| formula | space group | case | method | result |
|---|---|---|---|---|
| tetragonal AlIn<sub>4</sub>P<sub>4</sub>Sb | I-4m2, no. 119 | (100) face, 4.2 Å thick film | HSE06 | calculated min. direct gap 1.543 eV |
| GaTaO4 | C2/m | - | HSE03 | calculated min. direct gap 5.278 eV |
| rhombohedral LaCaAsSe | R3m, no. 160 | - | HSE06 | calculated min. direct gap 1.819 eV; harmonic mean of the directional hole effective masses 0.637 m0 |
| rhombohedral lutetium copper oxide (LuCuO<sub>2</sub>) | R-3m, no. 166 | - | r2SCAN | calculated min. direct gap 2.980 eV |